DFT results

Task: estimate the HSE06 result for Bi substituting for In in YInO3 (space group P63cm) (1 in 6).
Answer: ΔE_sub 2.14 eV

Q: What does SevenNet-0 (machine-learned potential) give for TaWN (space group P4/nmm)?
A: The Hill-averaged shear modulus GH is 104.7 GPa, the Hill Young's modulus EH is 281.9 GPa, the elastic stiffness coefficient c11 is 439.7 GPa, the elastic stiffness coefficient c12 is 265.1 GPa, the elastic stiffness coefficient c13 is 242.6 GPa and the elastic stiffness coefficient c33 is 377.8 GPa.

Q: What does BLYP give for a substitutional Sb impurity at the Ti site in A15 Ti3Ir (1 in 24)?
A: The density of states within about 0.4 eV of the Fermi energy is 1.290 states/eV per atom.

Task: estimate the mBEEF result for a neutral O interstitial in K2Cd2STe2 (space group C2/m) (28-atom cell, from the pure elements) (remark: doubtful: it includes the strain energy of another functional's geometry).
Answer: E_f -0.99 eV

Task: estimate the r2SCAN+D3(BJ)-ATM result for Ir substituting for S (site 2 of 3) in TiS3 (space group P21/m) (1 in 24).
Answer: net magnetic moment of the simulation cell (spin only) 0.999 μ_B and largest on-site spin moment 0.565 μ_B

Q: What does r2SCAN+D3(BJ) give for a substitutional Si impurity at the O site (6-fold site) in Ba3SrNb2O9 (space group P-3m1) (1 in 18) (remark: doubtful: the moment doesn't fit the electron count, so bands are partly filled on this k-mesh)?
A: The net magnetic moment of the simulation cell (spin only) is 0.875 μ_B and the largest on-site spin moment is 0.353 μ_B.

Q: What does HSE06 give for the Pd7InSb2 (100) surface (space group I4/mmm) (4.0 Å film)?
A: The calculated energy band gap is 0.00 eV.

Q: What does optB88-vdW give for a substitutional Ir impurity at the Si site in 2H-SiC (space group P63mc) (6.25% Ir) (remark: doubtful: the moment doesn't fit the electron count, so bands are partly filled on this k-mesh)?
A: The net magnetic moment of the simulation cell (spin only) is 0.861 μ_B and the largest on-site spin moment is 0.314 μ_B.

Q: What does r²SCAN give for a substitutional Eu impurity at the La site in La2YLuO6 (space group P21/c) (1 in 8)?
A: The net magnetic moment of the simulation cell (spin only) is 6 μ_B and the largest on-site spin moment is 6.052 μ_B.

Task: estimate the Stillinger-Weber (force field) result for ordered Cd0.25Zn0.75Se (space group I-42m).
Answer: K0 64 GPa

Task: estimate the MACE-MPA-0 (machine-learned potential) result for the Co3Ni2 (10-11) surface (space group R-3m) (8.5 Å film).
Answer: surface energy γ 2.70 J m-2

Task: estimate the PBEsol result for the Ca3Mg2In2 (010) surface (space group Immm) (10.0 Å film).
Answer: density of states within about 0.2 eV of the Fermi energy 0.841 states/eV per atom

Task: estimate the r²SCAN result for a substitutional Pb impurity at the In site in Cu6InO8 (space group Fm-3m) (1 in 4).
Answer: ΔE_sub 1.92 eV

Task: estimate the HISS result for a substitutional N impurity at the O site (site 2 of 4) in Ba2MnO3 (space group C2/c) (1 in 12) (remark: not the ground state).
Answer: calculated widest DOS gap near the Fermi level EF 2.323 eV, calculated occupied-unoccupied gap 2.323 eV, net magnetic moment of the simulation cell (spin only) 19 μ_B and largest on-site spin moment 4.171 μ_B

Task: estimate the r²SCAN result for a neutral vacancy on the Sr sublattice in SrRh4P3 (space group P4/mmm) (32-atom cell).
Answer: density of states within about 0.4 eV of the Fermi energy 0.359 states/eV per atom

Task: estimate the PET-MAD-S 1.6 (machine-learned potential) result for a neutral vacancy on the Sn sublattice (12-fold site) in ZrV6Sn4 (space group C2/m) (33-atom cell, from the pure elements).
Answer: E_f 3.09 eV

Task: estimate the PBEsol+DMFT result for olivine-type CoPO4 (remark: not the ground state).
Answer: largest screened d-shell local moment in the paramagnetic phase 3.735 μ_B and largest unscreened (instantaneous) d-shell local moment 3.765 μ_B

Task: estimate the PET-OMAD-S (machine-learned potential) result for Sc4InSeS2 (space group P2/m).
Answer: volume per atom 19.3 Å3/atom

Q: What does r2SCAN+D3(BJ) give for a neutral Sn antisite on the Cu site (site 1 of 3) in AuCuSn2 (space group P1) (24-atom cell)?
A: The density of states within about 0.4 eV of the Fermi energy is 0.367 states/eV per atom.

Q: What does WC give for the (100) surface of Rb2KTcO4 (space group I-4) (9.5 Å film)?
A: The E_vac − E_VBM is 2.51 eV.

Task: estimate the r2SCAN+rVV10 result for the Pb3Sn2SSe4 (100) surface (space group I4/mmm) (8.5 Å film).
Answer: E_vac − E_VBM 4.58 eV

Q: What does PBEsol give for a neutral Pt vacancy (site 3 of 4) in Pt9Cu2In (space group P4/mmm) (24-atom cell)?
A: The density of states within about 0.4 eV of the Fermi energy is 0.869 states/eV per atom.

Q: What does r²SCAN give for a substitutional P impurity at the Bi site (site 2 of 2) in Ba8Bi5Te (space group I-4) (1 in 10)?
A: The ΔE_sub is 0.13 eV.

Q: What does PBEsol give for ScHfZnIn (space group P4mm) (remark: without LO-TO splitting)?
A: The highest-frequency Γ mode without LO–TO splitting is 210 cm^-1.

Q: What does LDA give for the Au2ZnAl2 (100) surface (space group Pmmn) (10.7 Å film) (remark: doubtful: it includes the strain energy of another functional's geometry)?
A: The surface energy γ is 1.21 J m-2.

Task: estimate the PET-MAD-S 1.6 (machine-learned potential) result for Zr3NbTa2Au4 (space group Amm2).
Answer: K0 132 GPa

Task: estimate the LDA result for a (001) film of Rh (about 9 Å thick, with Ru for the outermost Rh).
Answer: density of states within about 0.2 eV of the Fermi energy 1.487 states/eV per atom

Task: estimate the r2SCAN+D4 result for the LuB2C (100) surface (space group Pbam) (13.3 Å film).
Answer: calculated energy band gap 0.00 eV

Task: estimate the PBEsol result for KNbO3 (space group P4mm).
Answer: calculated widest DOS gap near the Fermi level EF 1.544 eV and calculated occupied-unoccupied gap 1.544 eV

Q: What does HSE06 give for CuGa2Te4 (space group I-42m)?
A: The calculated energy band gap is 0.00 eV.

Task: estimate the r²SCAN result for a substitutional In impurity at the vanadium site in dreyerite (BiVO4) (1 in 6) (remark: doubtful: it includes the strain energy of another functional's geometry).
Answer: ΔE_sub 7.86 eV

Task: estimate the r²SCAN result for Fe5Co2Ni (space group Pm).
Answer: cell length a 2.458 Å, b 4.001 Å and length of lattice vector c 9.326 Å